Calculated properties

crystal & space group & case & method & surface energy [J m⁻²] \\
\hline
(100) Ga$_2$BN$_3$ surface & Imm2, #44 & film 8.8 angstroms in thickness & PET-OMat-S (machine-learned potential) & 1.29 \\
(110) ZnNiCoGe surface & F$\bar{4}$3m, #216 & film 4.0 angstroms in thickness & r²SCAN+rVV10 & 1.56 \\
(10$\bar{1}$0) AlPdLu surface & P$\bar{6}$2m, #189 & film 18.6 angstroms in thickness & MACE-MPA-0 (machine-learned potential) & 1.27 \\
GdCu2In & Fm-3m & (110) surface, 4.6 Å film & PBEsol+SOC & 1.23 \\